Formula  System  Theory  Remark  Result
amorphous InGaZnO₄  H atom (neighbours Ga at 1.60 Å (which has 3 O), Ga at 2.12 Å (4 O); nearest O at 2.47 and 2.63 Å) at an O vacancy holding one H (charge -1; as H on metal; the missing O was bonded to 2 In and 1 Ga; nearest metals Ga at 2.1 Å, Ga at 2.3 Å, In at 2.6 Å, In at 2.8 Å and In at 3.5 Å)  HSE06 on r2SCAN geometries  such values missed their lab check, which had only other elements; a learned potential made the glass; it may ionize in a larger cell; metals trap two of the electrons, and in HSE06 such forms are almost never as stable as charge +1  quadrupolar coupling C_Q(²H) 0.075 MHz; quadrupole asymmetry parameter η 0.09
α-cristobalite SiO₂(101) surface with a single-silanol density of 4.9 nm⁻²  reaction O-WCl4* + AlMe3 → O-WMeCl3* + AlMe2Cl (ligand swap with a co-reactant; following O-H* + WCl5 → O-WCl4* + HCl; the grafted W is bonded to one O and one OH of the surface), in-plane supercell area 1.63 nm²  r2SCAN+rVV10  not checked against measurements  precursor-state adsorption energy before reaction (negative = bound) -1.07 eV; E_rxn (separated products vs. separated reactants) -0.60 eV; E(separated products, best site found) − E(separated reactants) -0.68 eV; reaction energy to the adsorbed product state, referenced to the separated reactants, before desorption -1.97 eV; desorption energy of the gaseous product 1.37 eV
monoclinic HfO₂  B_{Hf} defect, charge 0, spin 1/2, about C1 symmetry, nucleus: Hf with 7 O at 2.02 to 2.35 Å, 2.11 Å from the atom with the most spin  hybrid DFT (HSE06)  the isotropic part lacks core polarization  ¹⁷⁷Hf isotropic hyperfine parameter a_iso -33.6 MHz; b(¹⁷⁷Hf) in A∥ = a + 2b 1.03 MHz